Computed values

We ran DFT-r2SCAN on the Sn-doped Σ3 (112)[1-10] symmetric tilt grain boundary of fcc Ir (substitutional at Ir site, 2.76 solute atoms/nm²) and found that its minimum Sn-Ir internuclear distance is 2.67 angstrom, its net Bader charge of the Sn solute atom is 1.14 e and its GB expansion along the plane normal, referenced to the clean GB is 0.13 angstrom.